Relaxed structures from a DFT study of Al(CH3)3 adsorbed on Al-terminated Al3Ta(110) precovered with 3.6 N(CH3)2 per nm²

They can include metastable forms and reference structures, such as a clean host or a free molecule. Learned potentials proposed many of the starting structures, and made any amorphous part.

A slab (Al67C13H39N5Ta18), relaxed in rev-vdW-DF2 with the first 48 atoms held:
142
Lattice="10.8783 0 0 -2.7196 12.8247 0 0 0 30" pbc="T T F"
Al 1.36 2.138 6
Al 4.079 2.138 6
Al 6.799 2.138 6
Al 9.518 2.138 6
Al -1.36 6.412 6
Al 1.36 6.412 6
Al 4.079 6.412 6
Al 6.799 6.412 6
Al -1.36 10.687 6
Al 1.36 10.687 6
Al 4.079 10.687 6
Al 6.799 10.687 6
Al 0 0 7.36
Ta 2.72 0 7.36
Al 5.439 0 7.36
Ta 8.159 0 7.36
Ta 0 4.275 7.36
Al 2.72 4.275 7.36
Ta 5.439 4.275 7.36
Al 8.159 4.275 7.36
Al 0 8.55 7.36
Ta 2.72 8.55 7.36
Al 5.439 8.55 7.36
Ta 8.159 8.55 7.36
Al 1.36 2.138 8.72
Al 4.079 2.138 8.72
Al 6.799 2.138 8.72
Al 9.518 2.138 8.72
Al -1.36 6.412 8.72
Al 1.36 6.412 8.72
Al 4.079 6.412 8.72
Al 6.799 6.412 8.72
Al -1.36 10.687 8.72
Al 1.36 10.687 8.72
Al 4.079 10.687 8.72
Al 6.799 10.687 8.72
Ta 0 0 10.079
Al 2.72 0 10.079
Ta 5.439 0 10.079
Al 8.159 0 10.079
Al 0 4.275 10.079
Ta 2.72 4.275 10.079
Al 5.439 4.275 10.079
Ta 8.159 4.275 10.079
Ta 0 8.55 10.079
Al 2.72 8.55 10.079
Ta 5.439 8.55 10.079
Al 8.159 8.55 10.079
Al 1.366 2.143 11.432
Al 4.074 2.149 11.443
Al 6.807 2.142 11.445
Al 9.512 2.14 11.436
Al -1.359 6.418 11.408
Al 1.361 6.418 11.408
Al 4.092 6.416 11.427
Al 6.789 6.418 11.427
Al -1.363 10.695 11.437
Al 1.365 10.697 11.44
Al 4.071 10.696 11.446
Al 6.806 10.692 11.443
Ta 2.719 -0.001 12.737
Ta 5.442 4.258 12.732
Ta 2.72 8.522 12.741
Ta 8.16 8.52 12.737
Ta 0 4.258 12.769
Ta 5.442 12.795 12.758
Al 2.727 4.289 12.913
Al 8.154 4.282 12.918
Al 5.441 8.569 12.947
Al 0.003 0.01 12.962
Al 5.438 0.031 12.971
Al 0 8.574 13.045
Al -1.354 6.414 14.029
Al 1.35 6.417 14.029
Al 1.372 2.161 14.146
Al 9.51 2.154 14.15
Al 4.098 6.415 14.139
Al 6.783 6.411 14.139
Al -1.345 10.728 14.138
Al 1.351 10.732 14.142
Al 4.063 2.192 14.177
Al 6.82 2.187 14.182
Al 4.052 10.688 14.177
Al 6.827 10.684 14.179
N 2.67 2.377 15.677
N 8.213 2.352 15.683
N 5.442 6.573 15.664
N 2.664 10.796 15.677
N 8.221 10.763 15.677
H 2.676 4.498 15.812
H 8.203 4.472 15.828
H 5.444 0.077 15.944
H 5.446 8.691 15.863
H 8.302 8.656 15.934
H 0.002 0.037 15.975
H 5.442 4.483 16.046
H 2.563 8.694 15.961
H 2.71 0.304 16.094
H 8.178 0.273 16.087
C 2.545 3.618 16.456
C 8.336 3.59 16.469
C 5.435 7.788 16.492
C 8.384 9.572 16.535
C 2.69 11.982 16.546
C 8.211 1.227 16.634
C 2.677 1.26 16.635
C 5.444 5.433 16.601
C 2.515 9.617 16.555
C 8.206 11.934 16.563
H 1.544 3.686 16.925
H 9.336 3.658 16.939
H -1.501 9.582 17.026
H 4.537 7.809 17.131
H 1.541 9.649 17.082
H 6.337 5.475 17.249
H 6.316 7.804 17.156
H 7.331 11.896 17.237
H -1.764 11.955 17.191
H 1.792 12.011 17.188
H 3.575 11.957 17.207
H 1.771 1.288 17.268
H 3.555 1.33 17.304
H 7.335 1.291 17.306
H 9.12 1.251 17.264
H 3.303 3.647 17.257
H 7.576 3.614 17.27
H 4.557 5.475 17.257
H 3.312 9.606 17.32
H 7.615 9.563 17.328
H 3.676 7.151 19.457
H 3.198 10.892 19.75
H 5.063 8.163 19.848
H 1.506 10.475 20.051
C 4.217 7.618 20.3
C 2.501 10.544 20.528
H 4.63 6.797 20.907
Al 3.01 8.806 21.3
H 2.42 11.335 21.291
H 1.416 7.55 22.861
C 2.268 8.232 23.029
H 2.996 7.668 23.633
H 1.89 9.065 23.641
